Simulation summary

Calculations on the Sc_Hf defect in ordered Hf0.5Zr0.5O2 in Pc (polar orthorhombic phase, Hf and Zr in alternate (001) planes, charge +1, spin 1, about C1 symmetry, nucleus: O with 1 Sc at 2.15 Å, 1 Hf at 2.25 Å and 1 Zr at 2.27 Å, with the most spin, mean of 2 alike) with HSE06 (remark: a lower, rearranged state exists) yield an isotropic ¹⁷O hyperfine constant A_iso of -23.4 MHz, a ¹⁷O dipolar hyperfine coupling T (A∥ = a_iso + 2T) of -60.6 MHz, a CQ(¹⁷O) of -13.8 MHz, a nuclear quadrupole coupling asymmetry η of 0.04, a ∫(ρ↑ − ρ↓) dV over the atom's Voronoi cell of 0.815 electrons and a PAW-sphere s spin population of the atom of 0.012 electrons. With HSE06, we obtain for the (Zr_Al + Zr_Al) complex in sapphire (Al2O3) (charge +1, spin 1/2, about D3 symmetry, nucleus: O with 2 Al at 1.86 Å and 2 Zr at 2.16 Å, 2.16 Å from the atom with the most spin, mean of 3 alike) an isotropic ¹⁷O hyperfine constant A_iso of -6.90 MHz, a ¹⁷O dipolar hyperfine coupling T (A∥ = a_iso + 2T) of -5.19 MHz, a CQ(¹⁷O) of -2.97 MHz, a nuclear quadrupole coupling asymmetry η of 0.61, a ∫(ρ↑ − ρ↓) dV over the atom's Voronoi cell of 0.051 electrons and a PAW-sphere s spin population of the atom of 0.001 electrons. With r2SCAN on HSE06 geometries, we obtain for Os on Sn's site in rutile SnO2 in P42/mnm (charge +3, spin 1/2, about D2h symmetry, nucleus: O with 3 Sn at 2.05 to 2.08 Å, 3.61 Å from the atom with the most spin, mean of 4 alike) (remark: in a test radical the isotropic part was over 25% off the all-electron value) an isotropic ¹⁷O hyperfine constant A_iso of -1.16 MHz and a ¹⁷O dipolar hyperfine coupling T (A∥ = a_iso + 2T) of -0.91 MHz. With r2SCAN on HSE06 geometries, we obtain for the (H_i + Ti_Mg) complex in rock-salt MgO (charge 0, spin 1/2, about Cs symmetry, nucleus: O with 5 Mg at 2.11 to 2.14 Å and 1 Ti at 2.15 Å, 2.15 Å from the atom with the most spin, mean of 2 alike) (remark: in a test radical the isotropic part was over 25% off the all-electron value) an isotropic ¹⁷O hyperfine constant A_iso of -0.13 MHz and a ¹⁷O dipolar hyperfine coupling T (A∥ = a_iso + 2T) of -1.64 MHz. With DD-PBE0 on HSE06 geometries, we obtain for the (V_O + In_Ga) complex in β-Ga2O3 in C2/m (charge +1, spin 1/2, on the Ga site with 4 O at a mean 1.84 Å and the O site with 3 Ga at a mean 1.91 Å, about Cs symmetry, nucleus: O with 3 Ga at 1.85 to 1.90 Å, 3.37 Å from the atom with the most spin, mean of 2 alike) (remark: this charge is never the stable one) an isotropic ¹⁷O hyperfine constant A_iso of -17.3 MHz, a ¹⁷O dipolar hyperfine coupling T (A∥ = a_iso + 2T) of -3.08 MHz, a CQ(¹⁷O) of 6.95 MHz and a ∫(ρ↑ − ρ↓) dV over the atom's Voronoi cell of 0.024 electrons. With PBEsol on HSE06 geometries, we obtain for the (V_Ge + Si_Ge) complex in argutite (GeO2) (charge -2, spin 1, about C1 symmetry, nucleus: O with 2 Ge at 1.90 to 1.91 Å, with the most spin) an isotropic ¹⁷O hyperfine constant A_iso of -11.6 MHz, a ¹⁷O dipolar hyperfine coupling T (A∥ = a_iso + 2T) of -44.9 MHz and a ∫(ρ↑ − ρ↓) dV over the atom's Voronoi cell of 0.604 electrons. Calculations on the Au_Zr defect in baddeleyite (ZrO2) (charge 0, spin 1/2, about C1 symmetry, nucleus: O with 3 Zr at 2.08 to 2.18 Å and 1 O at 2.38 Å, 2.38 Å from the atom with the most spin) with HSE06 (remark: this charge is never the stable one) yield an isotropic ¹⁷O hyperfine constant A_iso of -34.6 MHz, a ¹⁷O dipolar hyperfine coupling T (A∥ = a_iso + 2T) of -28.4 MHz, a CQ(¹⁷O) of -2.24 MHz, a nuclear quadrupole coupling asymmetry η of 0.41, a ∫(ρ↑ − ρ↓) dV over the atom's Voronoi cell of 0.169 electrons and a PAW-sphere s spin population of the atom of 0.005 electrons. With r2SCAN on HSE06 geometries, we obtain for the (N_O + Ga_Zn) complex in wurtzite ZnO (charge +1, spin 1/2, about Cs symmetry, nucleus: O with 4 Zn at 1.93 to 2.00 Å, 3.31 Å from the atom with the most spin, mean of 2 alike) (remark: in a test radical the isotropic part was over 25% off the all-electron value) an isotropic ¹⁷O hyperfine constant A_iso of -1.89 MHz and a ¹⁷O dipolar hyperfine coupling T (A∥ = a_iso + 2T) of -4.38 MHz. Calculations on the (H_i + Ge_Y) complex in cubic Y2O3 (charge +1, spin 1/2, on the Y site with 6 O at a mean 2.28 Å, about C1 symmetry, nucleus: O with 3 Y at 2.23 to 2.25 Å, 2.59 Å from the atom with the most spin) with HSE06 (remark: this charge is never the stable one) yield an isotropic ¹⁷O hyperfine constant A_iso of -37.0 MHz, a ¹⁷O dipolar hyperfine coupling T (A∥ = a_iso + 2T) of -12.1 MHz, a CQ(¹⁷O) of -1.27 MHz, a nuclear quadrupole coupling asymmetry η of 0.59, a ∫(ρ↑ − ρ↓) dV over the atom's Voronoi cell of 0.079 electrons and a PAW-sphere s spin population of the atom of 0.005 electrons. With r2SCAN on HSE06 geometries, we obtain for the (Cu_i + Zr_Hf) complex in baddeleyite-type HfO2 (charge +2, spin 1/2, about C1 symmetry, nucleus: O with 1 Cu at 1.91 Å and 3 Hf at 2.15 to 2.21 Å, 1.91 Å from the atom with the most spin) (remark: in a test radical the isotropic part was over 25% off the all-electron value) an isotropic ¹⁷O hyperfine constant A_iso of -42.9 MHz and a ¹⁷O dipolar hyperfine coupling T (A∥ = a_iso + 2T) of -18.3 MHz. Calculations on the Mn_La defect in hexagonal La2O3 in P-3m1 (charge -1, spin 5/2, about C3v symmetry, nucleus: O with 1 Mn at 2.15 Å and 3 La at 2.33 Å, 2.15 Å from the atom with the most spin) with r2SCAN on HSE06 geometries (remark: in a test radical the isotropic part was over 25% off the all-electron value) yield an isotropic ¹⁷O hyperfine constant A_iso of -8.92 MHz and a ¹⁷O dipolar hyperfine coupling T (A∥ = a_iso + 2T) of -1.23 MHz. With DD-PBE0 on HSE06 geometries, we obtain for the (H_i + Si_Hf) complex in hafnon (HfSiO4) (charge +2, spin 1/2, about C1 symmetry, nucleus: O with 1 Si at 1.64 Å and 2 Hf at 2.16 to 2.23 Å, 2.5 Å from the atom with the most spin) an isotropic ¹⁷O hyperfine constant A_iso of -21.1 MHz, a ¹⁷O dipolar hyperfine coupling T (A∥ = a_iso + 2T) of -20.2 MHz, a CQ(¹⁷O) of 2.15 MHz and a ∫(ρ↑ − ρ↓) dV over the atom's Voronoi cell of 0.115 electrons. Calculations on the (B_Si + B_Si) complex in sinoite (Si2N2O) (charge -1, spin 1/2, about C1 symmetry, nucleus: O with 1 B at 1.47 Å and 1 Si at 1.61 Å, 2.51 Å from the atom with the most spin) with HSE06 yield an isotropic ¹⁷O hyperfine constant A_iso of -5.16 MHz, a ¹⁷O dipolar hyperfine coupling T (A∥ = a_iso + 2T) of -4.74 MHz, a CQ(¹⁷O) of -6.80 MHz, a nuclear quadrupole coupling asymmetry η of 0.05, a ∫(ρ↑ − ρ↓) dV over the atom's Voronoi cell of 0.025 electrons and a PAW-sphere s spin population of the atom of 0.001 electrons. Calculations on the (Mg_In + Al_In) complex in c-In2O3 (charge 0, spin 1/2, on the In site with 6 O at a mean 2.18 Å and the In site with 6 O at a mean 2.19 Å, about C1 symmetry, nucleus: O with 1 Al at 1.97 Å and 2 In at 2.26 to 2.35 Å, with the most spin) with r2SCAN on HSE06 geometries (remark: a lower, rearranged state exists; in a test radical the isotropic part was over 25% off the all-electron value) yield an isotropic ¹⁷O hyperfine constant A_iso of -83.1 MHz and a ¹⁷O dipolar hyperfine coupling T (A∥ = a_iso + 2T) of -102 MHz. Calculations on the (Ge_Si + Ga_Si) complex in alpha-quartz SiO2 in P3221 (charge +1, spin 1, about C1 symmetry, nucleus: O with 2 Si at 1.59 to 1.64 Å, 4.09 Å from the atom with the most spin) with HSE06 yield an isotropic ¹⁷O hyperfine constant A_iso of -6.30 MHz, a ¹⁷O dipolar hyperfine coupling T (A∥ = a_iso + 2T) of -8.45 MHz, a CQ(¹⁷O) of -4.54 MHz, a nuclear quadrupole coupling asymmetry η of 0.47, a ∫(ρ↑ − ρ↓) dV over the atom's Voronoi cell of 0.093 electrons and a PAW-sphere s spin population of the atom of 0.002 electrons. Calculations on B on Al's site next to O on N's site in wurtzite AlN in P63mc (charge 0, spin 1/2, about Cs symmetry, nucleus: O with 3 Al at 1.82 to 1.83 Å, part of the defect, 2.96 Å from the atom with the most spin) with r2SCAN on HSE06 geometries (remark: in a test radical the isotropic part was over 25% off the all-electron value) yield an isotropic ¹⁷O hyperfine constant A_iso of -0.49 MHz and a ¹⁷O dipolar hyperfine coupling T (A∥ = a_iso + 2T) of -0.29 MHz. With DD-PBE0 on HSE06 geometries, we obtain for the Mn_Ti defect in antiferrodistortive SrTiO3 (charge 0, spin 3/2, about C1 symmetry, nucleus: O with 1 Mn at 1.88 Å, 1 Ti at 2.04 Å and 3 Sr at 2.65 to 2.78 Å, 1.88 Å from the atom with the most spin) (remark: some of the distortion may be the host's own; its structure isn't quite that of the measured centre) an isotropic ¹⁷O hyperfine constant A_iso of -0.03 MHz, a ¹⁷O dipolar hyperfine coupling T (A∥ = a_iso + 2T) of 3.71 MHz, a CQ(¹⁷O) of -4.83 MHz and a ∫(ρ↑ − ρ↓) dV over the atom's Voronoi cell of 0.032 electrons. With HSE06, we obtain for the Co_Ti defect in rutile TiO2 in P42/mnm (charge -1, spin 2, about D2h symmetry, nucleus: O with 2 Ti at 1.93 to 1.94 Å and 1 Co at 1.97 Å, 1.97 Å from the atom with the most spin, mean of 2 alike) (remark: the ground state is unsure) an isotropic ¹⁷O hyperfine constant A_iso of -16.6 MHz, a ¹⁷O dipolar hyperfine coupling T (A∥ = a_iso + 2T) of -2.69 MHz, a CQ(¹⁷O) of -2.66 MHz, a nuclear quadrupole coupling asymmetry η of 0.62, a ∫(ρ↑ − ρ↓) dV over the atom's Voronoi cell of 0.122 electrons and a PAW-sphere s spin population of the atom of 0.008 electrons.